DFT results

Within MS-PBEl, Ti5Ir in Cmmm, orthorhombic is found to have a N(E) within ~0.2 eV of EF of 1.281 states/eV per atom.

Hf3SnC in Pm-3m, cubic was studied in LDA, where its N(E) within ~0.2 eV of EF equals 0.742 states/eV per atom.

Within LDA, VHfS3Se in P3m1, trigonal is found to have a N(E) within ~0.2 eV of EF of 0.301 states/eV per atom, a spin polarization ratio near the Fermi energy of 80.90 % and a maximum spin magnetic moment on a single atom of 1.102 μ_B.

RuCo3Ni2 in P3m1, trigonal was studied in r²SCAN+SOC, where its N(E) within ~0.2 eV of EF equals 0.867 states/eV per atom, its maximum spin magnetic moment on a single atom equals 1.911 μ_B and its magnitude of the largest atomic orbital magnetic moment equals 0.082 μ_B.